Computed values

Tc₂ZnZr₃ (No. 123) | r2SCAN | plasma energy in r2SCAN 5.00 eV | resistivity at 300 K of a square wire 8 nm wide in r2SCAN 31.7 μΩ cm | phonon-limited resistivity at 77 K by Ziman's formula in r2SCAN 3.31 μΩ cm | Drude lifetime of the electrons at 300 K in r2SCAN 9.1 fs | rise of the phonon-limited resistivity with temperature at 300 K in r2SCAN 0.361 % per K | ratio of the highest to the lowest resistivity by direction in r2SCAN 1.51
Al₃Ge₂IrSc₃ (No. 189) | r2SCAN | plasma energy in r2SCAN 2.80 eV | resistivity at 300 K of a square wire 8 nm wide in r2SCAN 53.0 μΩ cm | phonon-limited resistivity at 77 K by Ziman's formula in r2SCAN 5.14 μΩ cm | Drude lifetime of the electrons at 300 K in r2SCAN 14.9 fs | rise of the phonon-limited resistivity with temperature at 300 K 0.380 % per K | ratio of the highest to the lowest resistivity by direction in r2SCAN 1.15
HfMo₄Zr (No. 216) | r2SCAN | plasma energy in r2SCAN 5.12 eV | resistivity at 300 K of a square wire 8 nm wide in r2SCAN 28.4 μΩ cm | phonon-limited resistivity at 77 K by Ziman's formula in r2SCAN 1.66 μΩ cm | Drude lifetime of the electrons at 300 K in r2SCAN 14.8 fs | rise of the phonon-limited resistivity with temperature at 300 K in r2SCAN 0.371 % per K | ratio of the highest to the lowest resistivity by direction in r2SCAN 1.00
Au₄MgSc₃ (No. 166) | the bands' velocities (r²SCAN, with PBEsol's spin-orbit correction) | plasma energy in r2SCAN 4.23 eV
CrOsV₄ (No. 65) | r2SCAN | plasma energy in r2SCAN 5.52 eV | resistivity at 300 K of a square wire 8 nm wide in r2SCAN 14.9 μΩ cm | phonon-limited resistivity at 77 K by Ziman's formula in r2SCAN 0.52 μΩ cm | Drude lifetime of the electrons at 300 K in r2SCAN 24.4 fs | rise of the phonon-limited resistivity with temperature at 300 K 0.411 % per K | ratio of the highest to the lowest resistivity by direction in r2SCAN 1.39
As₂CoZr₆ (No. 189) | r2SCAN | plasma energy in r2SCAN 3.25 eV | resistivity at 300 K of a square wire 8 nm wide in r2SCAN 35.6 μΩ cm | phonon-limited resistivity at 77 K by Ziman's formula in r2SCAN 9.96 μΩ cm | Drude lifetime of the electrons at 300 K 7.49 fs | rise of the phonon-limited resistivity with temperature at 300 K in r2SCAN 0.359 % per K | ratio of the highest to the lowest resistivity by direction in r2SCAN 3.89
NO₂Zr₆ (No. 58) | r2SCAN | plasma energy in r2SCAN 2.56 eV | resistivity at 300 K of a square wire 8 nm wide in r2SCAN 58.1 μΩ cm | phonon-limited resistivity at 77 K by Ziman's formula in r2SCAN 7.68 μΩ cm | Drude lifetime of the electrons at 300 K in r2SCAN 11.0 fs | rise of the phonon-limited resistivity with temperature at 300 K 0.394 % per K | ratio of the highest to the lowest resistivity by direction in r2SCAN 2.18
CuSn₂Zr (No. 129) | the bands' velocities (r²SCAN, with PBEsol's spin-orbit correction) | plasma energy in r2SCAN 4.31 eV